Simulation summary

formula, space group, system, functional, remark, result
Cr2WMoN4, Pmm2, -1.5% biaxial strain in the (001) plane, DFT-PBEsol, -, mean density of states in a window of roughly ±0.2 eV centred on E_F 0.654 states/eV per atom; DOS spin polarization near E_F 11.73 %; largest atomic spin magnetic moment 0.713 Bohr magnetons; E_strain 10.85 meV atom⁻¹; mean in-plane normal stress in the tension-positive convention -12.98 GPa
TaW2S5Se, -, 2D sheet, DFT (r2SCAN), -, mean density of states in a window of roughly ±0.2 eV centred on E_F 0.296 states/eV per atom
SnPbGe2, "P-4m2, #115", -, vdW-DF-cx, -, mean density of states in a window of roughly ±0.2 eV centred on E_F 0.117 states/eV per atom
B2 ruthenium monoaluminide, -, +2% (111) biaxial strain, rev-vdW-DF2, -, mean density of states in a window of roughly ±0.2 eV centred on E_F 0.833 states/eV per atom; Fermi-surface average of v_F 5.326 10⁵ m/s; E_strain 13.42 meV atom⁻¹; mean in-plane normal stress in the tension-positive convention 7.673 GPa
NbMo3, "P2/m, #10", -, DFT-PBEsol, -, "mean density of states in a window of roughly ±0.2 eV centred on E_F 0.497 states/eV per atom; Fermi-surface average of v_F 7.342 10⁵ m/s; Drude ħω_p (rms average over x, y and z) 7.695 eV; mean ρ_0 × λ over crystal directions 7.556 10⁻¹⁶ Ω m²"
CoGe3Ni2Si3, "I-4m2, #119", -, DFT (r2SCAN), -, mean density of states in a window of roughly ±0.2 eV centred on E_F 0.195 states/eV per atom
MgHg2ZnO4, Pmmm, -, DFT-PBE, -, mean density of states in a window of roughly ±0.2 eV centred on E_F 0.153 states/eV per atom
PdNi3SiGe3, Pm, -, DFT-PBE, -, mean density of states in a window of roughly ±0.2 eV centred on E_F 0.282 states/eV per atom
AuCu3-type lanthanum tristannide, -, -, AM05, -, mean density of states in a window of roughly ±0.2 eV centred on E_F 0.580 states/eV per atom
YTiO3, Pm-3m, -, DFT-PBE, -, mean density of states in a window of roughly ±0.2 eV centred on E_F 0.393 states/eV per atom; Voigt–Reuss–Hill shear modulus 58.90 GPa; Young's modulus (Voigt–Reuss–Hill average) 160.0 GPa; elastic stiffness c11 340.5 GPa; elastic stiffness c12 111.9 GPa; elastic stiffness c44 36.52 GPa
CaRuN2, "R3m, #160", -, rev-vdW-DF2, -, mean density of states in a window of roughly ±0.2 eV centred on E_F 0.413 states/eV per atom; Fermi-surface average of v_F 2.941 10⁵ m/s
Pb3Sn, "P-4m2, #115", -, DFT (LDA), -, mean density of states in a window of roughly ±0.2 eV centred on E_F 0.228 states/eV per atom
ScRh5, "P6/mmm, #191", -, DFT (r2SCAN), -, mean density of states in a window of roughly ±0.2 eV centred on E_F 1.237 states/eV per atom
gallium(III) arsenide (GaAs), "P63/mmc, #194", -, DFT-PBEsol, -, mean density of states in a window of roughly ±0.2 eV centred on E_F 0.421 states/eV per atom; Fermi-surface average of v_F 8.629 10⁵ m/s; relative energy vs. the sphalerite-type polymorph 279.9 meV atom⁻¹
NiCu2Al3, Fmm2, -, DFT-PBEsol, -, mean density of states in a window of roughly ±0.2 eV centred on E_F 0.432 states/eV per atom
RuIr, "P-6m2, #187", -2.4% (0001) biaxial strain, DFT-PBEsol, -, mean density of states in a window of roughly ±0.2 eV centred on E_F 0.928 states/eV per atom; Fermi-surface average of v_F 5.532 10⁵ m/s; mean in-plane normal stress in the tension-positive convention -20.66 GPa
ordered Ta0.5Nb0.5W, "P2/m, #10", -, DFT-PBE, -, mean density of states in a window of roughly ±0.2 eV centred on E_F 0.680 states/eV per atom
MnP-type PtGe, Pnma, -, DFT (LDA), -, mean density of states in a window of roughly ±0.2 eV centred on E_F 0.252 states/eV per atom
MnCo3PbGa3, "R3, #146", -, DFT-PBE, doubtful, mean density of states in a window of roughly ±0.2 eV centred on E_F 0.344 states/eV per atom; DOS spin polarization near E_F -21.27 %
Fe2CoPt3Ni2, "Pmmm, #47", -, DFT-PBEsol, -, mean density of states in a window of roughly ±0.2 eV centred on E_F 0.607 states/eV per atom; DOS spin polarization near E_F -40.48 %; largest atomic spin magnetic moment 3.026 Bohr magnetons
TaWAs2, "Pmm2, #25", -0.5% uniaxial strain parallel to [001], BLYP, -, mean density of states in a window of roughly ±0.2 eV centred on E_F 0.406 states/eV per atom; Fermi-surface average of v_F 4.413 10⁵ m/s
AuScSTe, "R3m, #160", keeping the AuAlSTe lattice, DFT (LDA), doubtful, mean density of states in a window of roughly ±0.2 eV centred on E_F 0.080 states/eV per atom
VTa2NbN4, "P3m1, #156", -, DFT-PBE, -, mean density of states in a window of roughly ±0.2 eV centred on E_F 0.362 states/eV per atom
SnCdSSe, "Pm, #6", -, rev-vdW-DF2, -, mean density of states in a window of roughly ±0.2 eV centred on E_F 0.087 states/eV per atom